At the HSE06 hybrid DFT level, SrLa₄AcGa₅HfO₁₈ (P3) shows a calculated energy gap including spin-orbit interaction of 5.58 eV.
At the r2SCAN+rVV10 level, a fcc Pb(100)/rhombohedral BaTiF₆(11-20) junction shows a minimum atom–atom distance between film and substrate of 2.83 Å and an interfacial dipole of -0.819 eV.
At the r2SCAN+rVV10 level, β-YF3-structured YF₃(001) with a TiAl(101) overlayer (remark: this method failed a lab check: a work of adhesion's change between two substrates) shows a work of separation W_sep of 0.890 J/m^2, a min(W_sep, 2γ_metal) of 0.894 J/m^2 and a wetting angle of 124 degrees.
According to r2SCAN+rVV10, a bcc W(100)/tetragonal CoGa₃(100) junction has a work of separation W_sep of 4.55 J/m^2 and a minimum atom–atom distance between film and substrate of 2.41 Å.
According to r2SCAN with HSE06 band edges, Ga₂AsSb(001) contacted by Os (remark: this method failed a lab check: a barrier's change between two contacts on one III–V crystal; this method failed a lab check: a barrier's change between two nitrides or other such compounds on Si or Ge) has an electron injection barrier of 0.0414 eV and a hole injection barrier of 0.370 eV.
At the r2SCAN+rVV10 level, a tetragonal SnO(001)/monoclinic AlNbO₄(20-1) junction shows a work of separation W_sep of 0.307 J/m^2, a minimum atom–atom distance between film and substrate of 3.05 Å and an interfacial dipole of -0.147 eV.
At the r2SCAN+rVV10 with HSE06 band edges level, cubic GaSb(110) on cubic PbSe(110), coincidence cell 3 shows a valence band offset of the film with respect to the substrate of 0.487 eV and a conduction band offset of the film with respect to the substrate of 0.791 eV.
According to r2SCAN+rVV10, Y₂HTe (P6₃mc) has a calculated E_g of 0.0 eV.